Formula  Symmetry  System  Theory  Remark  Result
β-Ga2O3  C2/m  In on Ga's site next to Zn on Ga's site, charge -1, on the Ga site with 6 O at 1.94 to 2.07 Å  DFT (r2SCAN)  such values missed their lab check, which had only other elements  initial-state Ga 2p binding-energy shift from the perfect crystal (mean over 2 atoms 2.7 Å from the defect's centre) -0.52 eV; initial-state Ga 2p binding-energy shift from the perfect crystal (one atom 4.0 Å from the defect's centre) -0.51 eV; initial-state Ga 2p binding-energy shift from the perfect crystal (one atom 4.1 Å from the defect's centre) -0.33 eV
α-cristobalite SiO₂(101) surface with 4.9 single silanol groups per nm²  -  band of the C-C stretch of CH3 bonded to C (mixed with the rock of CH3 bonded to C; the 2nd highest in wavenumber of 3 such; one mode per cell) at the reacting site after the step O-H* + Mo(NtBu)2(NMe2)2 → O-Mo(NtBu)2(NMe2)* + HNMe2, simulation cell of 1.6 nm²  DFT (PBEsol)  such values missed their lab check in r2SCAN+rVV10; the product may have lower forms  harmonic wavenumber 894 cm-1
polar orthorhombic (Pca21) HfO2 with Y on 6.25% of the cation sites and compensating vacancies on 1.56% of the O sites  -  (111) film at +1% biaxial strain, one quasi-random Hf30Y2O63 cell, uniform polarization reversal through the tetragonal structure  r2SCAN+rVV10  not checked against measurements; the tetragonal structure is distorted  switching barrier 60.4 meV per formula unit; energy of the reversed state relative to the start, with the dopants left in place 16.0 meV per formula unit; spontaneous polarization (half the charge switched along c) 46.8 μC/cm²; spontaneous polarization (normal to the film) 26.9 μC/cm²
gaseous ZnCl(OAc)  -  name: (acetato)chlorozinc  binary-encounter-Bethe (BEB) theory on G0W0 levels//ωB97X-D3(BJ)  this method missed its lab check  peak total electron-impact ionization cross section 13.2 Å²
pristine TiN (100) facet  -  F atom (bonded to Ti of the surface; one of 2 alike) of the adsorbed product of the step WF5* → WF4* + F* (earlier: WF6 dissociates at its bond to F), areal coverage of 0.86 per square nanometer  r2SCAN+rVV10  the product may have lower forms  bond length F-Ti (to the surface) 1.79 Å; height above the adsorbate-free surface's top heavy atom 2.0 Å
amorphous HfO₂ on an amorphous InGaZn₄O₇ substrate  -  Zn atom (bonded to 1 H at 1.84 Å and 4 O at 2.01 to 2.18 Å; bonded to the added H; 0.2 Å into the amorphous InGaZn4O7 from the interface) at an O vacancy with added 2 H (charge +2; 1.4 Å into the amorphous InGaZn4O7 from the interface) in a stack  HSE06 ΔSCF  atoms' shifts narrowly missed their lab check; one small model of the interface; includes a wider rearrangement of the stack; atoms move off their sites  core-level Zn 2p binding-energy shift (relative to the mean line inside the amorphous InGaZn4O7 without the defect) 0.03 eV
amorphous InGaZnO₄ surface with 6.9 OH groups per nm²  -  band of the Ga-O stretch of O bonded to Ga and Si (one mode per cell) at the reacting site after the step O-Si(SiCl3)Cl2* + H2O → O-Si(SiCl3)Cl(OH)* + HCl (earlier: Si2Cl6 binds at O-H and loses Cl as HCl; SiCl3 = trichlorosilyl), simulation cell of 1.2 nm²  r2SCAN+rVV10  such values missed their lab check in r2SCAN+rVV10; one small patch, and a learned potential made the glass; the product may have lower forms  harmonic wavenumber 576 cm-1
bare Mo(110)  -  band of the bend of CH bonded to two C and two Mo (mixed with the C-C stretch of CH bonded to two C and two Mo; C-C stretch of CH bonded to two C and Mo; the 5th highest in wavenumber of 7 such; one mode per cell) at the reacting site before the step C5H5* + H* → CpH (earlier: CpH dissociates at a bond to H), 1.1 nm² cell  r2SCAN+rVV10  -  share of the named motion in the band 31 %
ordered Ga₀.₂₅Al₀.₇₅P  P-43m  Si_P, ordered alloy  r2SCAN with HSE06 band edges  such peaks were too low in GaN; this method missed its lab check on levels  emission peak if radiative (electron capture at charge 0) 1.30 eV
the reaction CH3OH* → CH3O* + H* on Ru(0001) precovered with 1.3 dmpd per nm²  -  1.59 nm² cell, dmpd: 2,4-dimethylpentadienyl  harmonic transition-state theory on r2SCAN+rVV10//rev-vdW-DF2  the same calculation in rev-vdW-DF2 missed its lab check on clean surfaces' barriers; any barrier to entering the layer is left out  log10 of the reaction probability per collision from the gas (300 °C, if the layer doesn't block it) -1.0
2H-molybdenum diselenide  -  Ca_Mo  DD-RSH-CAM  this charge state isn't settled  distance from the Ca atom to its nearest neighbour, Se (charge -3) 2.70 Å; displacement of the Ca atom from the lattice site (charge -3) 0.02 Å
aqueous cleavage of the Si-N bond of Si(NHSiH₃)F₂-NHSiH₃ (a cluster model of silicon nitride) by the HO₂⁻ anion with its O-O bond intact  -  3 additional explicit water molecules, 1 M etchant, associative mechanism  PBE0-D3(BJ)/SMD//B3LYP-D4  this method missed its lab check; ωB97M-V's Si-N barriers are far below those from measured etch rates  Gibbs energy barrier at 25 °C (largest rise from the reactants or any minimum reached first) 47.5 kJ/mol; log10 of the Eyring rate per bond in s⁻¹ (25 °C, 1 mol/L of etchant) 4.5